* the reaction Rh(cod)(Cp)* → Rh(cod)* + (Cp)* on Rh(211) precovered with 7.3 CO per nm², 1.78 nm² cell, cod: 1,5-cyclooctadiene: r²SCAN+rVV10//rev-vdW-DF2 (remark: the same calculation in rev-vdW-DF2 missed its lab check on clean surfaces' barriers; the slab's lower magnetic state isn't used) TS energy vs. gas-phase reactant -2.51 eV, E$_{TS}$(covered) − E$_{TS}$(clean), both relative to the gas phase 0.94 eV